DFT-PBE predicts that tetragonal LiErO₂ has a net spin moment of 0.75 Bohr magnetons per atom. DFT-PBE gives the (110) facet of CuAu-type NiPt (slab thickness = 3.8 Å) a net spin moment of 0.61 Bohr magnetons per atom. DFT-r2SCAN gives the (111) facet of L12 Fe₃Ga [Pm3̄m] (slab thickness = 8.4 Å) a net spin moment of 1.93 Bohr magnetons per atom. WC predicts that VCo₃N [Pm3̄m] has a net spin moment of 0.89 Bohr magnetons per atom. DFT-PBE predicts that the (10-10) surface of CoCu [P-3m1] (8.6 Å film) has a net spin moment of 0.81 Bohr magnetons per atom. DFT-PBEsol predicts that a sheet of Mn2P2As3Cl3 [P31m] (2 layers) has a net spin moment of 0.85 Bohr magnetons per atom. DFT-PBEsol gives Co₂PdPt₃Ni₂ [Amm2] a net spin moment of 0.82 Bohr magnetons per atom. DFT-r2SCAN gives the (100) surface of MnFe5 [P2/m] (4.8 Å film) (remark: doubtful) a net spin moment of 2.04 Bohr magnetons per atom. DFT-PBEsol gives the (100) facet of Ru₃Co [Imm2] (slab thickness = 4.0 Å) a net spin moment of 0.45 Bohr magnetons per atom. DFT-PBE predicts that the (11-20) surface of La2FeAlO6 [R-3] (11.1 Å film) (remark: not the ground state) has a net spin moment of 0.50 Bohr magnetons per atom. DFT-PBE gives the (112̄0) facet of KTiSe₂ [R3m] (slab thickness = 3.7 Å) a net spin moment of 0.25 Bohr magnetons per atom. DFT-PBEsol gives Fe₃Co₃PdPt₂Ni₃ [Pm] a net spin moment of 1.32 Bohr magnetons per atom. DFT-PBEsol gives the (110) facet of tetrataenite (NiFe) (slab thickness = 3.5 Å) a net spin moment of 1.78 Bohr magnetons per atom. DFT-PBE predicts that FePt₂Ni [Pmm2] has a net spin moment of 1.07 Bohr magnetons per atom. DFT-PBE gives RhCo [R3̄m] a net spin moment of 1.21 Bohr magnetons per atom. PBEsol+U predicts that BaEuTi₂O₆ [I4̄2m] has a net spin moment of 0.70 Bohr magnetons per atom. DFT-PBE predicts that RuCo₂ [P3̄m1] (remark: doubtful) has a net spin moment of 0.99 Bohr magnetons per atom. optB88-vdW predicts that CoRhAl₂ [P4/mmm] has a net spin moment of 0.04 Bohr magnetons per atom. DFT-r2SCAN gives L21 Ru₂FeSn a net spin moment of 1.08 Bohr magnetons per atom. In experiments on it, the saturation moment per atom is 0.825 μB (Heusler, 77 K, in a field of 7 kOe). DFT-PBEsol gives SrPbRu2O6 [I-42m] a net spin moment of 0.29 Bohr magnetons per atom. DFT-PBE gives the (112̄0) facet of CoAg [R3̄m] (slab thickness = 4.0 Å) a net spin moment of 0.93 Bohr magnetons per atom. DFT-PBE gives the (110) surface of FeAl [Pm-3m] (8.1 Å film) a net spin moment of 0.70 Bohr magnetons per atom. DFT-PBEsol predicts that ScVTa2O8 [Imm2] has a net spin moment of 0.17 Bohr magnetons per atom. DFT-PBE gives the (101) surface of CuAl2-type CrSb2 [I4/mcm] (4.3 Å film) a net spin moment of 1.26 Bohr magnetons per atom. vdW-DF-C09 predicts that the (100) facet of α-CuV₂O₆ (slab thickness = 10.0 Å) (remark: doubtful) has a net spin moment of 0.04 Bohr magnetons per atom. WC gives VCo₂Ni [R3̄m] a net spin moment of 0.14 Bohr magnetons per atom. PW91 predicts that Mn2SbAs [P-6m2] has a net spin moment of 1.47 Bohr magnetons per atom. DFT-PBEsol gives HoS [Fm3̄m] a net spin moment of 1.65 Bohr magnetons per atom. DFT-PBE predicts that the (001) facet of MnNi₂Ge₂ [Cmcm] (slab thickness = 9.9 Å) has a net spin moment of 0.65 Bohr magnetons per atom. DFT (LDA) gives a thin (110)-oriented layer of TaNi₂ (approximately 11 Å thick, with Fe on the outermost Ni sites) a net spin moment of 0.43 Bohr magnetons per atom. PBE+D3(BJ) gives a sheet of TiVTe4 [P2/m] (1 layer) a net spin moment of 0.22 Bohr magnetons per atom. LDA (VWN) gives a thin (111)-oriented layer of Ni₃Fe (approximately 10 Å thick, with Pt on the outermost Ni sites) a net spin moment of 1.10 Bohr magnetons per atom.